First-principles data

- gaseous MoO2Cl2(py), name: dichlorodioxo(pyridine)molybdenum: B2GP-PLYP-D3(BJ)//ωB97X-D3(BJ) (remark: not checked against measurements) ionisation energy (vertical) 10.18 eV, adiabatic ionization energy (rearranged cation) 9.74 eV, electron affinity (vertical) 1.26 eV, adiabatic electron affinity (AEA) 1.90 eV, vertical photodetachment energy of the anion 2.10 eV
- C (space group Fd-3m), Sb on C's site at the coherent twin boundary on (111), charge 0, with its carrier, as in a heavily doped crystal: PBEsol on r²SCAN geometries (remark: not checked against measurements) ΔE$_{seg}$ (site adjacent to the fault plane, nearest position, negative = segregation favored) -0.287 eV
- indium gallium oxide (amorphous, 1 In per 2 Ga), O atom (bonded to 3 Ga; 3.27 Å from the defect) at an O vacancy holding two H (charge +2; as one H on metal and a hydroxyl; the missing O was bonded to 4 Ga; nearest metals Ga at 1.8 Å, Ga at 2.0 Å, Ga at 2.2 Å, Ga at 2.2 Å and Ga at 3.3 Å): r2SCAN (remark: such values missed their lab check; a learned potential made the glass) ¹⁷O C_Q 4.67 MHz, quadrupolar asymmetry parameter η$_{Q}$ 0.45
- adsorbate-free β-Ga$_{2}$O$_{3}$(010), reaction Ga* + 3 HCl(g) + NH3(g) → Ga vacancy holding 3 H + GaCl3(NH3)(g) at a top Ga atom (originally bonded to 3 O), 1.37 nm² surface cell: HSE06-D3(BJ)//r²SCAN+rVV10 (remark: not checked against measurements; the surface is metastable, as it has a lower form) energy of the overall reaction per atom removed -5.39 eV
- SiC (carborundum) (space group P6$_{3}$mc, no. 186), C on Si's site at the single Shockley stacking fault (3,1) on (0001), 4H, Zhdanov notation read toward the Si face, charge state 0, relative to the same defect on the bulk cubic site: HSE06 on r²SCAN geometries (VASP) (remark: not checked against measurements) relative defect energy ΔE at a cubic (k) site 0.9 Å from the fault mid-plane towards the anion-polar face 0.021 eV, segregation energy in a hexagonally stacked layer 1.6 Å from the fault centre towards the cation face 0.050 eV, relative defect energy ΔE at a cubic (k) site 3.5 Å from the fault mid-plane towards the anion-polar face -0.009 eV
- gaseous TeF4, name: tellurium tetrafluoride: PBE0-D3(BJ)//ωB97X-D3(BJ) (remark: not checked against measurements) ionisation energy (vertical) 12.57 eV, adiabatic ionization potential 12.06 eV, electron affinity (vertical) 0.91 eV, vertical photodetachment energy of the anion 4.19 eV
- TS for the abstraction SiH$_{2}$I$_{2}$ + CH$_{3}$ → SiHI$_{2}$ + CH$_{4}$ in the gas phase, on the S = 1/2 spin surface: ωB97X-D3(BJ) imaginary frequency magnitude 763 cm⁻¹, net Hirshfeld charge on the first reactant moiety -0.03 e, α minus β electron population on the first reactant's atoms 0.30
- a vacancy of Se beside a vacancy of Se across the layer in free-standing monolayer 1T-PtSe2: r²SCAN+rVV10 (remark: depends on the cell's size; not checked against measurements) E^f[X^0] with μ_Se fixed at bulk elemental Se 4.58 eV, E^f(q = 0) at the Pt-rich limit 3.52 eV, E^f(q = 0) at the Se-rich limit 4.58 eV
- alpha-quartz germanium(IV) oxide (space group P3$_{1}$21, no. 152), fluorine-for-oxygen substitution, most favourable atomic arrangement for each defect charge: HSE06 (remark: not checked against measurements) relaxation volume in charge state +1 with the Fermi level at the valence band maximum -1.6 Å³, trace of the relaxation volume tensor for q = +1, E$_{F}$ at the CBM 7.4 Å³, gradient of formation energy against tensile biaxial strain, (001) plane, charge +1, p-type limit (E$_{F}$ at VBM) 17 meV/%, rate of change of the formation energy with uniaxial-stress tensile strain along [100], q = +1, Fermi energy at the valence band edge, lowest value over orientations -2 meV/%, upper limit over orientations of the formation energy vs. tensile strain slope, uniaxial stress along [100], charge +1, Fermi energy at the valence band edge 12 meV/%
- clean RuAl(110), C atom (in C4H9S; bonded to 2 H, C and S) of reacted BuSH (split into C4H9S (on Ru) and H (on Ru)), coverage = 1.00/nm2: r²SCAN+rVV10 (remark: other products may be lower) smallest bonded C–H distance 1.09 Å, longest C-H bond distance 1.10 Å, length of the C–C bond 1.53 Å, d_C-S 1.86 Å, vertical offset Δz from the highest non-H atom of the pre-adsorption surface 2.9 Å
- La-substituted wurtzite AlN (8.33% cation-site substitution), (0001) film biaxially strained by +2%, one Al$_{44}$La$_{4}$N$_{48}$ SQS, P reversal in 48 f.u., lowest path found, path unconstrained: HSE06 on r²SCAN+rVV10 geometries theoretical energy band gap (at the transition state) 3.98 eV
- I⁻ + AlBr$_{2}$⁺ ion-pair channel of gas-phase AlBr$_{2}$I under electron impact: PBE0-D3(BJ)//ωB97X-D3(BJ) (remark: not checked against measurements) 0 K thermochemical threshold energy 8.02 eV
- gaseous Al2(C7H10F6NO2)2(Me)4 in the saturated vapor over solid Al2(C7H10F6NO2)2(Me)4 (C7H10F6NO2 has SMILES COCCNCC([O-])(C(F)(F)F)C(F)(F)F), molecular crystal, space group P21/c, Z = 2 in the primitive cell, hypothetical structure based on the In analogue: rev-vdW-DF2 (remark: this method missed its lab check on differences between like compounds; melting and decomposition are ignored; this method overstates metal-organics' vapor pressures, on average over tenfold; this functional's sublimation energies depend on the pseudopotentials) mole fraction at T(P$_{vap}$ = 1 Torr) 3.2e-09
- gas-phase dissociation Ge(OH)(acac)⁺ → Ge(OH)⁺ + acac, acac: acetylacetonato: ωB97M-V//ωB97X-D3(BJ) (remark: not checked against measurements) energy of dissociation at 0 K 2.78 eV
- β-trisilicon tetranitride, interstitial iron, N↑ − N↓ equivalent to 4 μB at q = +2 and 3 μB at q = +1: DD-r²SCAN (remark: such barriers missed their lab check, and real ones can be far lower) classical hole-capture energy barrier from the crossing of the configuration-coordinate curves, initial charge +1 0.86 eV, E$_{b}$ (Marcus), hole capture, q = +1 0.87 eV
- BaAl$_{2}$Si$_{2}$ (barium aluminum silicide) (space group I4/mmm, no. 139), geometry optimized at the r²SCAN level: LAK + Boltzmann transport with a constant mean free path (remark: not checked against measurements) transverse ordinary magnetoresistance Δρ/ρ$_{0}$ (three-axis mean, B × mean free path = 100 T·nm) 1.4 %, transverse ordinary magnetoresistance Δρ/ρ$_{0}$ (three-axis mean, B × mean free path = 1000 T·nm) 57 %, ordinary (orbital) longitudinal magnetoresistance averaged over three axes at a field–mean-free-path product of 100 T nm 0.22 %, ordinary (orbital) longitudinal magnetoresistance averaged over three axes at a field–mean-free-path product of 1000 T nm 5.2 %
- gaseous CFBr2I, name: dibromofluoroiodomethane: binary-encounter-Bethe (BEB) theory on Hartree-Fock orbitals with an ωB97M-V threshold (remark: not checked against measurements) rate coefficient for ionization by electron impact (Maxwell–Boltzmann distribution, k_BT_e = 2 eV) 4.6e-16 m³/s, rate coefficient for ionization by electron impact (Maxwell–Boltzmann distribution, k_BT_e = 3 eV) 3.7e-15 m³/s, rate coefficient for ionization by electron impact (Maxwell–Boltzmann distribution, k_BT_e = 5 eV) 2.3e-14 m³/s, rate coefficient for ionization by electron impact (Maxwell–Boltzmann distribution, k_BT_e = 10 eV) 1.1e-13 m³/s
- wz-AlN:Li,Ta with 16.7% Li and 16.7% Ta as percentages of all cation sites, no applied stress, one SQS realization with cell contents Al$_{32}$Li$_{8}$Ta$_{8}$N$_{48}$: r²SCAN+rVV10 (remark: this method missed its lab check) high-frequency dielectric constant perpendicular to the c axis 5.25, extraordinary component of the high-frequency dielectric tensor, E ∥ c 5.70
- gaseous As(vinyl)3, name: trivinylarsine: ωB97X-D3(BJ) net Hirshfeld charge on the As atom 0.19 e, Hirshfeld charge on each vinyl ligand -0.06 e
- 1T-hafnium(IV) sulfide (space group P$\bar{3}$m1, no. 164), interstitial arsenic, chemical potentials referenced to the elemental phases: r²SCAN+rVV10 with HSE06 band edges (remark: a lower state may be missing; the guest may have taken a host atom's site; not converged with the cell's size; not checked against measurements) defect formation energy with E$_{F}$ halfway between the VBM and CBM 1.37 eV, energetically most favorable charge state, Fermi level halfway between VBM and CBM 3 e
- GeH$_{4}$ on clean AlN(10$\bar{1}$0), coverage 1.08 per nm², reacted: split into GeH3 (on N) and H (on Al), 1 Ge-H bond opened: rev-vdW-DF2//r²SCAN+rVV10 (remark: not checked against measurements; other products may be lower) reaction energy for chemisorption from the gas, with reaction at the surface (negative = exothermic) -1.88 eV
- dried amorphous SiO2, with strained, exposed Si and 1.4 free OH per nm², band of the symmetric Hf-Cl stretch of Cl bonded to Hf (one mode per cell) at the reacting site after the step O-H* + HfCl4 → O-HfCl3* + HCl, 1.5 nm² cell: r²SCAN+rVV10 (remark: not checked against measurements; one small patch, and a learned potential made the glass; the product may have lower forms) infrared band strength per cell for out-of-plane polarisation 0.1 km/mol
- bilayer of α-In2Se3-type Ga2Se3 (fourfold side down) with its upper layer shifted 7/12 of the cell's long diagonal from AbBcA AcCbA stacking, sites lettered from the bottom, anions in capitals, AbBcA BaAcB is at 1/3: r²SCAN+rVV10 (remark: not checked against measurements) energy relative to AbBcA BaAcB stacking 10.11 meV per unit cell, vertical distance between the nearest atomic planes of adjacent layers 3.331 Å, electrostatic potential difference (vacuum above minus vacuum below) -2508.9 mV
- amorphous 3:1:1 indium-gallium-zinc oxide, O atom (bonded to 3 In and 1 Ga; 3.94 Å from the defect) at interstitial H (charge -1; as a hydroxyl; nearest metals In at 2.7 Å, In at 2.7 Å, In at 3.0 Å, In at 3.3 Å and In at 3.5 Å): r2SCAN (remark: such values missed their lab check; a learned potential made the glass; it may ionize in a larger cell; metals trap two of the electrons, and in HSE06 such forms are almost never as stable as charge +1) ¹⁷O C_Q -1.70 MHz, quadrupolar asymmetry parameter η$_{Q}$ 0.65
- R3m InGaZnO$_{4}$ with 2.78% of the O atoms replaced by H (1.4×10²¹ cm⁻³), crystal with Ga and Zn in separate layers, periodic array of neutral dopants, site beside 1 Ga and 3 Zn, at the undoped r2SCAN lattice, site symmetry m, no spin-orbit coupling: TASK on r²SCAN geometries (remark: not checked against measurements) number of free electrons per dopant atom 1
- the gas-phase dissociative ionization e⁻ + Si(NEt2)(OMe)2 → Si(OMe)2 + NEt2⁺ (rearranged) + 2 e⁻: B2GP-PLYP-D3(BJ)//ωB97X-D3(BJ) (remark: not checked against measurements) 0 K thermochemical threshold energy 7.00 eV
- a free-standing (111) film of 5 cation layers cut from polar orthorhombic (Pca21) HfO2, polar axis c, with 1 H2O taken up on each face and 1 × (H⁺ taken off on the positive face and H⁺ added on the negative face) per 45 Å² cell: r²SCAN+rVV10 (remark: not checked against measurements) cation layer 1 effective coordination number (layers numbered from the +P face) 6.1, cation layer 2 effective coordination number (layers numbered from the +P face) 6.8, cation layer 3 effective coordination number (layers numbered from the +P face) 6.8, cation layer 4 effective coordination number (layers numbered from the +P face) 6.8, cation layer 5 effective coordination number (layers numbered from the +P face) 6.3
- bare Pt(111), one impact of a neutral 6.8 eV Xe atom, incident at 30° from the normal, on a line that passes 0.83 Å from Pt at the top and 1.94 Å from Pt at the top, slab at 0 K, depths below the host's highest atom, negative above it: r²SCAN molecular dynamics (remark: one trajectory, not a mean) E$_{kin}$ of the slab at 126.4 fs 2.86 eV, E$_{kin}$ of the slab at 162.4 fs 2.11 eV, E$_{kin}$ of the slab at 198.4 fs 1.52 eV, E$_{kin}$ of the slab at 234.4 fs 1.55 eV, E$_{kin}$ of the slab at 270.4 fs 1.46 eV, E$_{kin}$ of the slab at 306.4 fs 1.80 eV
- single S-for-Ir substitution 0.8 Å under the terminating Si plane of IrSi(011), b < a < c setting, S relaxes off-site: rev-vdW-DF2 (remark: this method missed its lab check on pure metals) substitution energy ΔE$_{sub}$ (S reservoir: H$_{2}$S gas minus H$_{2}$, Ir reservoir: solid Ir) 0.20 eV
- isolated H⁰–B⁰ atom pair, lowest state found, classical two-body scattering using the repulsive portion of V(R), COM collision energy: scalar-relativistic ωB97M-V (remark: not checked against measurements) momentum-transfer cross section at 100 eV 0.350 Å², momentum-transfer cross section at 300 eV 0.108 Å², momentum-transfer cross section at 1000 eV 0.0222 Å²
- electron-attachment-induced fragmentation of vapor-phase ReBr$_{3}$ into ReBr$_{2}$⁻ and neutral Br: B2GP-PLYP-D3(BJ)//ωB97X-D3(BJ) (remark: not checked against measurements) 0 K thermochemical threshold energy 0.50 eV
- bare (0001)-oriented α-Al$_{2}$O$_{3}$ substrate, ordered monolayer of the thiol C6H5F9S (R-SH → RS* + H*, R = 1H,1H,2H,2H-perfluorohexyl, H* on a surface anion), grafting density 2.04 molecules/nm², 2 per simulation cell: r²SCAN+rVV10 on rev-vdW-DF2 geometries (remark: not checked against measurements) SAM formation energy per molecule vs the unfunctionalized surface and gas-phase precursor (negative if exothermic) -2.54 eV